We ran RPBE//rev-vdW-DF2 on dissociation of adsorbed Si2H6 into 2 adsorbed SiH3 on the Si-terminated TaSi2(10-12) surface precovered with 9.2 Cl per nm² (1.53 nm² of surface per periodic cell) (remark: the surface itself rearranges; the layer rearranges into a lower form than its reference; it may split as it lands; the layer has a lower arrangement that the search missed; counts from the reactant's rearranged layer; the top may be too high, as its layer is in a higher form than the reactant's; may include a further rebuilding of the surface; the layer is metastable; only an estimate, as no saddle converged; the reactant is unbound in this method, so this means little) and found that its activation barrier from the adsorbed reactant is 3.73 eV.

When the reaction Hf(N(CH3)2)CpN* → Hf(N(CH3)2)(Cp)* + N* on Hf/N-terminated HfN(100) is calculated with RPBE//rev-vdW-DF2, the activation barrier from the adsorbed reactant is 2.67 eV.

We ran rev-vdW-DF2 on the reaction Ir(EtCp)(CO)2* → Ir(CO)2* + (EtCp)* on Ir(111) precovered with 5.6 CO per nm² (1.61 nm² of surface per periodic cell) (remark: this method missed its lab check on clean surfaces' barriers) and found that its activation barrier from the adsorbed reactant is 0.25 eV.

We ran r2SCAN+rVV10//rev-vdW-DF2 on Rh(acac)(CO)2(ads) → Rh(CO)2(ads) + acac(ads) on Rh(211) at a precoverage of 5.6 Al nm⁻² (1.78 nm² cell, acac: acetylacetonate) (remark: the same calculation in rev-vdW-DF2 missed its lab check on clean surfaces' barriers; it may split as it lands; the barrier may be too high, as the path starts above the reactants' lowest state; the slab's lower magnetic state isn't used; further bonds break past the saddle) and found that its activation barrier from the adsorbed reactant is 1.95 eV.

We ran optB88-vdW//rev-vdW-DF2 on the elementary step NH3* → NH2* + H* on the Ru(0001) surface precovered by 1.9 Me-amd nm⁻² (1.59 nm² cell, Me-amd: N,N'-dimethylacetamidinate) (remark: the same calculation in rev-vdW-DF2 missed its lab check on clean surfaces' barriers) and found that its activation barrier from the adsorbed reactant is 1.21 eV and its reverse activation barrier from the separately adsorbed products is 1.42 eV.

When the reaction Co(acac)2* → Co(acac)* + acac* on Co/Si-terminated CoSi2(110) (acac: acetylacetonate) is calculated with RPBE//rev-vdW-DF2, the activation barrier from the adsorbed reactant is 0.23 eV and the energy of the transition state relative to the gas-phase reactant is 0.05 eV.

When the reaction Ni(iPr-dad)2* → Ni(CH3CH(CH3)NCHCHNC(CH3)CH3)(iPr-dad)* + H* on Al/Ni-terminated NiAl(110) precovered with 8.5 H per nm² (1.64 nm² cell, iPr-dad: 1,4-diisopropyl-1,4-diazabutadiene) is calculated with r2SCAN+rVV10//rev-vdW-DF2 (remark: the same calculation in rev-vdW-DF2 missed its lab check on clean surfaces' barriers), the activation barrier from the adsorbed reactant is 0.53 eV and the energy of the transition state less that on the clean surface, both relative to the gas is 0.47 eV.

When Si3H8* → SiH3SiH2SiH2* + H* on Ni/Si-terminated NiSi(111) with 2.6 preadsorbed PF3 per nm² (1.16 nm² of surface per periodic cell) is calculated with RPBE//rev-vdW-DF2 (remark: an adsorbed state may be short-lived; the reactant is unbound in this method, so this means little), the activation barrier from the adsorbed reactant is 0.51 eV.

We ran RPBE//rev-vdW-DF2 on the reaction SiH3Cl* → SiH3* + Cl* on Si-terminated IrSi(011) (axes b < a < c) precovered with 2.5 CH2CHCH2 per nm² (1.57 nm² of surface per periodic cell) (remark: the saddle has no imaginary mode on a rigid slab; the layer rearranges into a higher form than its reference, and a lower one may exist; the saddle is mainly another motion than the bond's breaking; further bonds break past the saddle; the reactant is unbound in this method, so this means little) and found that its activation barrier from the adsorbed reactant is 0.96 eV.

We ran r2SCAN+rVV10//rev-vdW-DF2 on the reaction Ni(tmeda)Cl2* → Ni(tmeda)Cl* + Cl* on Al-terminated Ni2Al3(10-11) (tmeda: tetramethylethylenediamine) (remark: the same calculation in rev-vdW-DF2 missed its lab check; may be bound too weakly, as this method favours another spin; it probably has a faster way to split) and found that its activation barrier from the adsorbed reactant is 0.04 eV and its energy of the transition state relative to the gas-phase reactant is -4.43 eV.

When the decomposition CHCHCC* → C2H2* + C2* on Si/Ti-terminated C54-structured TiSi2(131) (axes a < b < c) is calculated with rev-vdW-DF2 (remark: this method missed its lab check), the activation barrier from the adsorbed reactant is 1.79 eV.

We ran rev-vdW-DF2 on the reaction WOF4* → WOF3* + F* on Si-terminated tetragonal WSi2(112) precovered with 6.4 Cl per nm² (1.24 nm² cell) (remark: this method missed its lab check on clean surfaces' barriers; the surface itself rearranges; the layer has a lower arrangement that the search missed; may include a further rebuilding of the surface) and found that its activation barrier from the adsorbed reactant is 0.73 eV.

When the surface reaction CNH_ads → NH_ads + C_ads over Pt(111) is calculated with RPBE//rev-vdW-DF2 (remark: the saddle has no imaginary mode on a rigid slab; a much lower path may exist), the activation barrier from the adsorbed reactant is 2.42 eV.

When the reaction Sc(Me-amd)3* → Sc(Me-amd)2* + Me-amd* on Sc/Si-terminated ScSi(010) (axes c < a < b) (Me-amd: N,N'-dimethylacetamidinate) is calculated with r2SCAN+rVV10//rev-vdW-DF2 (remark: the same calculation in rev-vdW-DF2 missed its lab check; DFT didn't follow the whole path), the activation barrier from the adsorbed reactant is 0.92 eV and the energy of the transition state relative to the gas-phase reactant is -3.31 eV.

When the reaction COOH* → CO* + OH* on Al/Cu-terminated θ-CuAl2(101) is calculated with rev-vdW-DF2 (remark: this method missed its lab check; the saddle is mainly another motion than the bond's breaking), the activation barrier from the adsorbed reactant is 0.69 eV.

When the C2H2* → 2 CH* reaction on the mixed aluminum/cobalt-terminated CoAl(110) carrying 4.4 CO nm⁻² (0.91 nm² of surface per periodic cell) is calculated with RPBE//rev-vdW-DF2, the activation barrier from the adsorbed reactant is 1.93 eV, the reverse activation barrier from the separately adsorbed products is 1.15 eV and the energy of the transition state less that on the clean surface, both relative to the gas is 0.41 eV.

We ran rev-vdW-DF2 on SiHCl3* → SiHCl2* + Cl* on Ru/Si-terminated RuSi(110) (CsCl-type) with 14.4 Si per nm² already adsorbed (0.97 nm² of surface per periodic cell) (remark: this method missed its lab check on clean surfaces' barriers; the surface itself rearranges) and found that its activation barrier from the adsorbed reactant is 0.74 eV, its reverse activation barrier from the separately adsorbed products is 1.28 eV and its energy of the transition state relative to the gas-phase reactant is 0.32 eV.

We ran rev-vdW-DF2 on the reaction MoO2(acac)2* → MoO2(CH3C(O)CHC(CH2)O)(acac)* + H* on Mo(321) precovered with 5.4 CO per nm² (1.67 nm² cell, acac: acetylacetonate) (remark: this method missed its lab check on clean surfaces' barriers; the surface itself rearranges; the layer rearranges into a higher form than its reference, and a lower one may exist) and found that its activation barrier from the adsorbed reactant is 0.93 eV and its energy of the transition state relative to the gas-phase reactant is -4.02 eV.

When the reaction Mo(C6H6)2* → Mo(cyclo[CCHCHCHCHCH])(C6H6)* + H* on Si-terminated tetragonal MoSi2(112) precovered with 1.2 C6H6 per nm² (1.65 nm² cell) is calculated with RPBE//rev-vdW-DF2 (remark: an adsorbed state may be short-lived; the reactant is unbound in this method, so this means little), the activation barrier from the adsorbed reactant is 1.22 eV.

When the reaction SiH3Cl* → SiH3* + Cl* on Si-terminated PtSi(011) (axes b < a < c) precovered with 6.3 Cl per nm² (1.58 nm² of surface per periodic cell) is calculated with RPBE//rev-vdW-DF2 (remark: the surface itself rearranges; the reactant is unbound in this method, so this means little), the activation barrier from the adsorbed reactant is 2.77 eV.

We ran r2SCAN+rVV10//rev-vdW-DF2 on the reaction Al(N(CH3)2)3Cl* → Al(N(CH3)2)2Cl* + N(CH3)2* on Al/Cu-terminated η2-CuAl(001) (axes b < c < a) (remark: the same calculation in rev-vdW-DF2 missed its lab check; DFT didn't follow the whole path) and found that its activation barrier from the adsorbed reactant is 0.98 eV.

We ran rev-vdW-DF2 on the reaction Al(C2H5)(CH3O)* → Al(C2H5)* + CH3O* on Al-terminated D023-ZrAl3(110) (remark: this method missed its lab check) and found that its activation barrier from the adsorbed reactant is 0.59 eV.

We ran RPBE//rev-vdW-DF2 on the elementary step AlI3* → AlI2* + I* on the Al termination of Al3Ti(110) at 8.6 nm⁻² Br precoverage (1.4 nm² of surface per periodic cell) (remark: the surface itself rearranges; the layer rearranges into a lower form than its reference; an adsorbed state may be short-lived; it may split as it lands; the layer has a lower arrangement that the search missed; counts from the reactant's rearranged layer; the top may be too high, as its layer is in a higher form than the reactant's; may include a further rebuilding of the surface) and found that its activation barrier from the adsorbed reactant is 1.96 eV.

When the elementary step SiH3CH3* → SiH2CH3* + H* on the Si termination of Mo3Si(110) at 17.7 nm⁻² F precoverage (1.35 nm² of surface per periodic cell) is calculated with r2SCAN+rVV10//rev-vdW-DF2 (remark: the same calculation in rev-vdW-DF2 missed its lab check on clean surfaces' barriers; the surface itself rearranges; the layer rearranges into a higher form than its reference, and a lower one may exist), the activation barrier from the adsorbed reactant is 2.98 eV and the energy of the transition state relative to the gas-phase reactant is 2.73 eV.

When the reaction Ru(acac)2(CO)2* → Ru(acac)(CO)2* + acac* on Al-terminated RuAl(100) precovered with 14.9 Al per nm² (1.61 nm² cell, acac: acetylacetonate) is calculated with rev-vdW-DF2 (remark: this method missed its lab check on clean surfaces' barriers; the program warned about an electronic state; an adsorbed state may be short-lived; the layer is metastable; DFT didn't follow the whole path), the activation barrier from the adsorbed reactant is 0.39 eV.

When the surface step SiH3CH3(ads) → CH3(ads) + SiH3(ads) on Co/Si-terminated CoSi(100) with a preadsorbed CO coverage of 3.4 nm⁻² (1.17 nm² of surface per periodic cell) is calculated with optB88-vdW//rev-vdW-DF2 (remark: the same calculation in rev-vdW-DF2 missed its lab check on clean surfaces' barriers), the activation barrier from the adsorbed reactant is 1.08 eV, the reverse activation barrier from the separately adsorbed products is 1.16 eV and the energy of the transition state relative to the gas-phase reactant is -0.25 eV.

When the reaction Si3H8* → SiH3SiHSiH3* + H* on Si-terminated NbSi2(10-12) precovered with 13.7 Si per nm² (1.53 nm² cell) is calculated with RPBE//rev-vdW-DF2 (remark: the layer has a lower arrangement that the search missed; the reactant is unbound in this method, so this means little), the activation barrier from the adsorbed reactant is 0.73 eV.

We ran RPBE//rev-vdW-DF2 on the surface dissociation step SiH3N(CH3)2* + * → SiH2N(CH3)2* + H* on Si/Ti-terminated Ti5Si3(0001) (remark: the program warned about an electronic state; it probably has a faster way to split) and found that its activation barrier from the adsorbed reactant is 0.40 eV and its energy of the transition state relative to the gas-phase reactant is -1.39 eV.

We ran rev-vdW-DF2 on the reaction Ni(CH2CHCH2)(Cp)* → Ni(Cp)* + CH2CHCH2* on Si-terminated NiSi2(111) precovered with 7.8 Cl per nm² (1.15 nm² of surface per periodic cell) (remark: this method missed its lab check on clean surfaces' barriers; the surface itself rearranges; the layer rearranges into a higher form than its reference, and a lower one may exist) and found that its activation barrier from the adsorbed reactant is 1.81 eV and its energy of the transition state relative to the gas-phase reactant is 1.15 eV.

When the dissociation of adsorbed SiCl2CH3 into adsorbed CH3 and SiCl2 on the Si-terminated Mo5Si3(110) surface is calculated with RPBE//rev-vdW-DF2, the activation barrier from the adsorbed reactant is 1.05 eV.